Compound  Symmetry  Method  Formation energy from the elements [eV per atom]
HfZrSnS6  R3  r2SCAN+D3(BJ)  -1.4